With DFT (PBEsol), we obtain for ordered Ga0.375Al0.625N (Cm) (under biaxial strain of -0.5% in the (001) plane) an electron effective mass m* of 0.27 m_0.
Calculations on ordered Ge2.5Sn0.5N4 (R-3m) with mBJ yield an electron effective mass m* of 0.22 m_0.
With DFT (PBE), we obtain for ClH2La (P6/mmm) an electron effective mass m* of 0.83 m_0.
With rev-vdW-DF2, we obtain for BaGeBr4 (P4/nmm) an electron effective mass m* of 0.40 m_0.
With DFT (PBE), we obtain for Al2As2GaP (Cm) (under biaxial strain of -0.75% in the (001) plane) an electron effective mass m* of 0.35 m_0.
When ZnO (wurtzite, P63mc) is measured, the electron mass is 0.28 m_e (isotropic). With DFT (PBE), we obtain for ZnO (P63mc) an electron effective mass m* of 0.12 m_0.
Calculations on MgO6Zn5 (R3) with DFT (PBEsol) yield an electron effective mass m* of 0.18 m_0.
With DFT-LDA, we obtain for cubic CsPbBr3 (Pm-3m) (+0.75% biaxial strain in the (001) plane) an electron effective mass m* of 0.17 m_0.
Calculations on MnS3Sb (R-3) (under biaxial strain of -2.4% in the (0001) plane) with r²SCAN+rVV10 yield an electron effective mass m* of 0.98 m_0.
Calculations on AlB3N4 (P-4m2) (under biaxial strain of +3% in the (110) plane, other dimensions fixed) with DFT (r2SCAN) yield an electron effective mass m* of 0.46 m_0.
Calculations on O6PbSnSrZr (Pm) (fixed SrPbZrTiO6 cell) with DFT (PBE) yield an electron effective mass m* of 0.53 m_0.
With DFT (PBE), we obtain for Hf2O7Sr3 (I4/mmm) (fixed Sr3Ti2O7 cell) an electron effective mass m* of 0.46 m_0.
Calculations on CdMg2O8Zn5 (Cm) (under biaxial strain of -0.5% in the (001) plane) with DFT-LDA yield an electron effective mass m* of 0.21 m_0.
With SCAN, we obtain for lutetium niobate (P21) an electron effective mass m* of 1.97 m_0.
Calculations on Cl6PbSn (R3) with PBEsol+D3(BJ) yield an electron effective mass m* of 1.15 m_0.
Calculations on Cd3Mg3S5Se (P3m1) with DFT (r2SCAN) yield an electron effective mass m* of 0.22 m_0.
Calculations on ordered Ga0.5Al0.5N (P3m1) (under biaxial strain of +2% in the (0001) plane) with WC yield an electron effective mass m* of 0.23 m_0.
In experiments on unstrained Nb2O5 (phase not stated), the electron mass is 3 m_e (density-of-states). Calculations on Nb2O5 (Pmmn) (+1.5% biaxial strain in the (010) plane) with DFT-LDA yield an electron effective mass m* of 0.61 m_0.
With DFT (PBEsol), we obtain for ordered Ge1.5Si1.5N4 (C2) (under biaxial strain of +1.5% in the (100) plane) an electron effective mass m* of 0.35 m_0.
With LDA+U, we obtain for GaInLi2O4 (P-6m2) an electron effective mass m* of 0.31 m_0.
Calculations on ordered Hg0.5Mg0.5Te (P63mc) with DFT (PBE) (remark: doubtful: the gap is so narrow that the bands may be inverted) yield an electron effective mass m* of 0.03 m_0.
With DFT (PBEsol), we obtain for Ba3O9Sn2Zr (P4/mmm) (under biaxial strain of +1.2% in the (001) plane) an electron effective mass m* of 0.21 m_0.
Calculations on GaInO3 (R-3) (P = 8 GPa) with DFT (PBEsol) yield an electron effective mass m* of 0.20 m_0.
With DFT-LDA, we obtain for MgZnCl4 (C2/m) an electron effective mass m* of 0.42 m_0.